First-principles data

rev-vdW-DF2 predicts that the decomposition of chemisorbed or physisorbed HfHCl to surface-bound HfH and Cl on Hf/N-terminated HfN(100) (remark: the program warned about an electronic state) has a hafnium-chlorine distance in the activated complex (bond being broken) of 3.92 Å, an imaginary frequency of the transition state (magnitude, rigid slab) of 40 cm^-1, a net QTAIM charge on the adsorbate in the transition state of -0.68 e and an E_ZPE(TS) − E_ZPE(IS) of -0.01 eV. rev-vdW-DF2 gives the reaction HfCl4* + Si* → HfCl3* + SiCl* on Si-terminated HfSi(210) (axes b < c < a) (remark: the barrier may be too low, as DFT didn't follow the whole path) a hafnium-chlorine distance in the activated complex (bond being broken) of 3.77 Å, a Cl-Si bond length in the transition state (forming bond) of 2.15 Å, an imaginary frequency of the transition state (magnitude, rigid slab) of 46 cm^-1, a net QTAIM charge on the adsorbate in the transition state of -0.80 e and an E_ZPE(TS) − E_ZPE(IS) of -0.01 eV.